{"compound": "MnPd7P2", "space_group": "I4/mmm", "method": "DFT (r2SCAN)", "interband ε2 (0.5 eV)": 49, "interband ε2 (0.75 eV)": 29, "interband ε2 (1 eV)": 26, "interband ε2 (1.25 eV)": 26, "interband ε2 (1.5 eV)": 23, "interband ε2 (2 eV)": 20}
{"compound": "PtCa3", "space_group": "Pnma, no. 62", "method": "DFT (r2SCAN)", "interband ε2 (3 eV)": 3.5, "interband ε2 (5 eV)": 3.7}
{"compound": "ZnMgY", "space_group": "P-62m, no. 189", "method": "DFT (r2SCAN)", "interband ε2 (0.5 eV)": 47, "interband ε2 (0.75 eV)": 41, "interband ε2 (1 eV)": 33, "interband ε2 (1.25 eV)": 32, "interband ε2 (1.5 eV)": 29, "interband ε2 (2 eV)": 16}
{"compound": "TaNbPd2", "space_group": "Pmmm", "method": "DFT (r2SCAN)", "interband ε2 (0.5 eV)": 46, "interband ε2 (0.75 eV)": 44, "interband ε2 (1 eV)": 42, "interband ε2 (1.25 eV)": 40, "interband ε2 (1.5 eV)": 38, "interband ε2 (2 eV)": 21}
{"compound": "Bi6AuRh", "space_group": "R-3, no. 148", "method": "r2SCAN+rVV10", "interband ε2 (0.5 eV)": 124, "interband ε2 (0.75 eV)": 88, "interband ε2 (1 eV)": 72, "interband ε2 (1.25 eV)": 52, "interband ε2 (1.5 eV)": 40, "interband ε2 (2 eV)": 23}
{"compound": "Au4AgCu", "space_group": "Cmmm, no. 65", "method": "DFT (r2SCAN)", "interband ε2 (3 eV)": 6.3, "interband ε2 (5 eV)": 4.6}
{"compound": "Mg2Hf2Pt3", "space_group": "R-3m", "method": "DFT (r2SCAN)", "interband ε2 (3 eV)": 6.5, "interband ε2 (5 eV)": 11}
{"compound": "Hf6ZnBi2", "space_group": "P-62m", "method": "DFT (r2SCAN)", "interband ε2 (3 eV)": 14, "interband ε2 (5 eV)": 10}
{"compound": "AgIrZrSc", "space_group": "F-43m, no. 216", "method": "DFT (r2SCAN)", "interband ε2 (0.5 eV)": 58, "interband ε2 (0.75 eV)": 51, "interband ε2 (1 eV)": 34, "interband ε2 (1.25 eV)": 25, "interband ε2 (1.5 eV)": 16, "interband ε2 (2 eV)": 10}
{"compound": "SnY6As2Te3", "space_group": "C2/m, no. 12", "method": "r2SCAN+rVV10", "interband ε2 (3 eV)": 7.8, "interband ε2 (5 eV)": 9.7}
{"compound": "Y6RhGa2", "space_group": "P-62m", "method": "DFT (r2SCAN)", "interband ε2 (0.5 eV)": 72, "interband ε2 (0.75 eV)": 64, "interband ε2 (1 eV)": 40, "interband ε2 (1.25 eV)": 31, "interband ε2 (1.5 eV)": 21, "interband ε2 (2 eV)": 11}
{"compound": "Ga2Ag4Ca", "space_group": "R-3m, no. 166", "method": "DFT (r2SCAN)", "interband ε2 (3 eV)": 3.2, "interband ε2 (5 eV)": 5.4}
{"compound": "ZrRuSn", "space_group": "P-62m", "method": "DFT (r2SCAN)", "interband ε2 (3 eV)": 22, "interband ε2 (5 eV)": 11}
{"compound": "ZnIr2Zr", "space_group": "Fm-3m, no. 225", "method": "DFT (r2SCAN)", "interband ε2 (0.5 eV)": 56, "interband ε2 (0.75 eV)": 47, "interband ε2 (1 eV)": 45, "interband ε2 (1.25 eV)": 41, "interband ε2 (1.5 eV)": 41, "interband ε2 (2 eV)": 20}
{"compound": "Pt8MgY3", "space_group": "R3m, no. 160", "method": "DFT (r2SCAN)", "interband ε2 (3 eV)": 12, "interband ε2 (5 eV)": 6.2}
{"compound": "AuV6", "space_group": "R-3, no. 148", "method": "DFT (r2SCAN)", "interband ε2 (0.5 eV)": 124, "interband ε2 (0.75 eV)": 89, "interband ε2 (1 eV)": 56, "interband ε2 (1.25 eV)": 49, "interband ε2 (1.5 eV)": 41, "interband ε2 (2 eV)": 25}
{"compound": "IrLa4AsS2", "space_group": "P2/m, no. 10", "method": "r2SCAN+rVV10", "interband ε2 (0.5 eV)": 26, "interband ε2 (0.75 eV)": 10, "interband ε2 (1 eV)": 4.7, "interband ε2 (1.25 eV)": 3.4, "interband ε2 (1.5 eV)": 3.9, "interband ε2 (2 eV)": 4.8}
{"compound": "Sn4ZnIr3La2", "space_group": "P-4m2, no. 115", "method": "DFT (r2SCAN)", "interband ε2 (3 eV)": 9.6, "interband ε2 (5 eV)": 9.1}
{"compound": "Ti5RuPd4", "space_group": "P4/mmm", "method": "DFT (r2SCAN)", "interband ε2 (3 eV)": 13, "interband ε2 (5 eV)": 12}
{"compound": "InIrO4", "space_group": "I41md", "method": "DFT (r2SCAN)", "interband ε2 (0.5 eV)": 12, "interband ε2 (0.75 eV)": 13, "interband ε2 (1 eV)": 10, "interband ε2 (1.25 eV)": 13, "interband ε2 (1.5 eV)": 7.1, "interband ε2 (2 eV)": 3.4}
{"compound": "Y3MgCu3", "space_group": "Cmcm", "method": "DFT (r2SCAN)", "interband ε2 (3 eV)": 5.6, "interband ε2 (5 eV)": 4.0}
{"compound": "Al2Ga4Sc3", "space_group": "C2/m, no. 12", "method": "DFT (r2SCAN)", "interband ε2 (3 eV)": 19, "interband ε2 (5 eV)": 9.6}
{"compound": "Hf4GeC2As", "space_group": "P-6m2, no. 187", "method": "DFT (r2SCAN)", "interband ε2 (0.5 eV)": 56, "interband ε2 (0.75 eV)": 28, "interband ε2 (1 eV)": 22, "interband ε2 (1.25 eV)": 22, "interband ε2 (1.5 eV)": 25, "interband ε2 (2 eV)": 17}
{"compound": "Mo3Tm2Si4", "space_group": "P2_1/c, no. 14", "method": "DFT (r2SCAN)", "interband ε2 (0.5 eV)": 68, "interband ε2 (0.75 eV)": 36, "interband ε2 (1 eV)": 31, "interband ε2 (1.25 eV)": 28, "interband ε2 (1.5 eV)": 23, "interband ε2 (2 eV)": 19}